{"formula": "initially clean Ir(100) after adsorption of 0.9 Br atoms per nm²", "case": "reaction HBr(g) → Br(surface) + 1/2 H2(g), in-plane supercell area: 1.18 nm2", "xc": "r²SCAN+rVV10", "remark": "this method missed its lab check", "mean reaction energy between zero coverage and this coverage [eV]": -1.83}
{"formula": "F-exchanged Si(100)-(2×1):Br (one Br per dimer atom) with 0.8 Br per nm² converted to F", "case": "reaction Br(surface) + 1/2 F2(g) → F(surface) + 1/2 Br2(g), in-plane supercell area: 1.18 nm2", "xc": "r²SCAN+rVV10", "remark": "this method missed its lab check on metals", "mean reaction energy between zero coverage and this coverage [eV]": -2.46}
{"formula": "initially clean Au(100) after adsorption of 3.0 Cl atoms per nm²", "case": "reaction Cl(g) → Cl(surface), in-plane supercell area: 1.34 nm2", "xc": "r²SCAN+rVV10", "remark": "this method missed its lab check", "mean reaction energy between zero coverage and this coverage [eV]": -2.91}
{"formula": "initially clean Ag(111) after adsorption of 1.2 Br atoms per nm²", "case": "reaction 1/2 Br2(g) → Br(surface), in-plane supercell area: 0.86 nm2", "xc": "r²SCAN+rVV10", "remark": "this method missed its lab check", "mean reaction energy between zero coverage and this coverage [eV]": -1.96}
{"formula": "Br-exchanged Ge(100)-(2×1):H (one H per dimer atom) with 0.8 H per nm² converted to Br", "case": "reaction H(surface) + HBr(g) → Br(surface) + H2(g), in-plane supercell area: 1.28 nm2", "xc": "HSE06//r²SCAN+rVV10", "remark": "r2SCAN+rVV10 missed its lab check on metals", "mean reaction energy between zero coverage and this coverage [eV]": -0.70}
{"formula": "partially F-exchanged GaN(10-10) (4.1 NH2 per nm² replaced by F), originally with one NH2 on each top Ga and one H on each top N", "case": "reaction NH2(surface) + HF(g) → F(surface) + NH3(g), in-plane supercell area: 0.99 nm2", "xc": "rev-vdW-DF2//r²SCAN+rVV10", "remark": "not checked against measurements", "mean reaction energy between zero coverage and this coverage [eV]": -0.80, "mean reaction energy between 2.0 nm⁻² and this coverage [eV]": -0.70}
{"formula": "4H-polytype SiC(000-1) with a single H on each top C atom, after it has adsorbed 4.1 H per nm²", "case": "reaction 1/2 H2(g) → H(surface), in-plane supercell area: 0.98 nm2", "xc": "RPBE//r²SCAN+rVV10", "remark": "r2SCAN+rVV10 missed its lab check on metals; a rebuilt layer, which a real surface needn't reach; on the hexagonally stacked one of this polytype's two terraces", "mean reaction energy between zero coverage and this coverage [eV]": 0.42, "mean reaction energy between 2.0 nm⁻² and this coverage [eV]": 0.44}
{"formula": "ZrN(100) slab, initially bare, with O surface coverage of 28.6 atoms per square nanometre", "case": "reaction O(g) → O(surface), in-plane supercell area: 0.84 nm2", "xc": "RPBE//r²SCAN+rVV10", "remark": "not checked against measurements; a rebuilt layer, which a real surface needn't reach; its electronic state is in doubt; the slab may be too thin", "mean reaction energy between zero coverage and this coverage [eV]": -5.73}
{"formula": "α-cristobalite SiO2(101) with 4.9 F per nm², after replacing 2.5 O per nm² by 2 F each", "case": "reaction O(surface) + 2 HF(g) → 2 F(surface) + H2O(g), 1.63 nm² cell", "xc": "HSE06//r²SCAN+rVV10", "remark": "not checked against measurements", "mean reaction energy between 1.8 nm⁻² and this coverage [eV]": -0.83}